When the reaction O-H* + MoO2Cl2 → O-MoO2Cl* + HCl at a full inhibitor layer of hexafluoroacetylacetone (enol) (bound by Hhfac + OH* → C5HO2F6* + H2O; 2.7 per nm²), less one molecule per cell, on amorphous Al2O3 with 7.2 OH per nm² (1.11 nm² cell) is calculated with r2SCAN+rVV10 (remark: one patch of a glass that a learned potential made; the slab has a lower form), the Bader charge of the reacting O atom at the transition state is -1.46 e, the Bader charge of the reacting H atom at the transition state is 0.56 e, the Bader charge of the reacting Mo atom at the transition state is 2.62 e and the Bader charge of the reacting Cl atom at the transition state is -0.67 e. We ran r2SCAN+rVV10 on the etch step (*O)2(*S)SiF + HCl(g) → (*O)(*S)SiClF + *OH (HCl breaking the Si-O back bond; S in place of one of the site's O neighbours) on α-cristobalite SiO2(101) with 4.9 ≡Si-OH per nm² (one OH per surface Si bearing it) (cell area 1.63 nm²) and found that its Bader charge of the reacting O atom at the transition state is -1.53 e, its Bader charge of the reacting Si atom at the transition state is 3.16 e, its Bader charge of the reacting Cl atom at the transition state is -0.72 e and its Bader charge of the reacting H atom at the transition state is 0.64 e. We ran r2SCAN+rVV10 on the reaction [CHO2]* + Mo(CO)6 → [CHO2]Mo(CO)5* + CO at a full inhibitor layer of HCOOH (bound by HCOOH + NH2* → CHO2* + NH3; 4.3 per nm²) on amorphous Si3N4 with 4.3×10¹⁴ cm⁻² NH2 and 4.3×10¹⁴ cm⁻² NH (supercell area of 1.16 nm²) (remark: an unconfirmed saddle; one patch of a glass that a learned potential made; the slab has a lower form) and found that its Bader charge of the reacting O atom at the transition state is -1.23 e, its Bader charge of the reacting Mo atom at the transition state is 1.46 e and its Bader charge of the reacting C atom at the transition state is 1.14 e. When the reaction O-[C4H12NSi]* + HfCl4 → O-HfCl3* + [C4H12NSi]Cl at a full inhibitor layer of bis(dimethylamino)dimethylsilane (bound by SiMe2(NMe2)2 + H* → SiC4H12N* + C2H7N; 1.4 per nm²) on Cu2O(100) with 5.6 bridging OH/nm² (model of native copper oxide) (supercell area of 1.43 nm²) is calculated with r2SCAN+rVV10, the Bader charge of the reacting O atom at the transition state is -1.24 e, the Bader charge of the reacting Si atom at the transition state is 2.88 e, the Bader charge of the reacting Hf atom at the transition state is 2.52 e and the Bader charge of the reacting Cl atom at the transition state is -0.74 e. We ran r2SCAN+rVV10 on the reaction Hf(NEtMe)4 → HfC12H32N4(H)* (in which the surface's O-H bond parts, with what it took from the surface in brackets; Hf(NEtMe)4 = tetrakis(ethylmethylamido)hafnium) at a full inhibitor layer of trimethoxy(propyl)silane (bound by Si(nPr)(OMe)3 + H* → SiC5H13O2* + CH4O; 2.5 per nm²) on a-HfO2 (6.7 OH/nm²) (supercell area of 1.19 nm²) (remark: an unconfirmed saddle; one patch of a glass that a learned potential made) and found that its Bader charge of the reacting O atom at the transition state is -1.32 e, its Bader charge of the reacting H atom at the transition state is 0.55 e, its Bader charge of the reacting Hf atom at the transition state is 2.46 e and its Bader charge of the reacting N atom at the transition state is -1.17 e. When the etch step *ReO2 + *O → ReO3(g) (the Re is an adatom, and takes O from the terrace) on O-covered Re(0001) (1.0 O atoms per nm² on the terrace) (cell area 1.05 nm²) is calculated with r2SCAN+rVV10, the Bader charge of the reacting O atom at the transition state is -1.10 e. When the reaction Ru(tmm)(CO)3 → Ru(tmm)(CO)2* + CO (Ru(tmm)(CO)3 = tricarbonyl(trimethylenemethane)ruthenium) at a full inhibitor layer of bis(dimethylamino)dimethylsilane (bound by SiMe2(NMe2)2 + H* → SiC4H12N* + C2H7N; 2.0 per nm²) on a-TiO2 (4.1 OH/nm²) (supercell area of 1.46 nm²) is calculated with r2SCAN+rVV10 (remark: one patch of a glass that a learned potential made), the Bader charge of the reacting O atom at the transition state is -1.10 e, the Bader charge of the reacting Ru atom at the transition state is 0.86 e and the Bader charge of the reacting C atom at the transition state is 1.04 e. When the etch step *Mg + *OH + HCl(g) → *Mg-Cl + H2O(g) (HCl turning OH into H2O) on hydroxylated MgO(111), with 13.1 bridging OH per nm² (in-plane cell area of 0.91 nm²) is calculated with r2SCAN+rVV10 (remark: the saddle covers only a later part of the step; the saddle may be that of another motion; charges from the smooth valence density), the Bader charge of the reacting O atom at the transition state is -1.31 e, the Bader charge of the reacting Cl atom at the transition state is -0.80 e and the Bader charge of the reacting H atom at the transition state is 0.65 e. When the etch step *PtO + *O → PtO2(g) (the Pt is an adatom, and takes O from the terrace) on O-covered Pt(111) (0.9 O atoms per nm² on the terrace) (cell area 1.07 nm²) is calculated with r2SCAN+rVV10 (remark: its electronic state is in doubt), the Bader charge of the reacting O atom at the transition state is -0.76 e. We ran r2SCAN+rVV10 on the reaction Ru(tmm)(CO)3 → Ru(tmm)(CO)2* + CO (Ru(tmm)(CO)3 = tricarbonyl(trimethylenemethane)ruthenium) on amorphous InGaZnO4 with 6.9 OH per nm² (1.16 nm² cell) (remark: one patch of a glass that a learned potential made; the slab has a lower form) and found that its Bader charge of the reacting O atom at the transition state is -1.24 e, its Bader charge of the reacting Ru atom at the transition state is 0.88 e and its Bader charge of the reacting C atom at the transition state is 1.13 e. We ran r2SCAN+rVV10 on the reaction O-H* + Ru(EtCp)2 → O-Ru(EtCp)* + EtCpH (Ru(EtCp)2 = bis(ethylcyclopentadienyl)ruthenium) on amorphous Si2N2O with 1.7 NH2, 3.4 OH and 3.4 NH per nm² (1.18 nm² cell) (remark: one patch of a glass that a learned potential made; the slab has a lower form) and found that its Bader charge of the reacting O atom at the transition state is -1.55 e, its Bader charge of the reacting H atom at the transition state is 0.29 e and its Bader charge of the reacting Ru atom at the transition state is 0.79 e. When the reaction [C2H5O]* + Mo(CO)6 → [C2H5O]Mo(CO)5* + CO at a full inhibitor layer of ethanol (bound by EtOH → C2H5O* + ½ H2; 5.9 per nm²) on bare (110) face of molybdenum (supercell area of 1.54 nm²) is calculated with r2SCAN+rVV10, the Bader charge of the reacting O atom at the transition state is -1.20 e, the Bader charge of the reacting Mo atom at the transition state is 1.41 e and the Bader charge of the reacting C atom at the transition state is 1.04 e.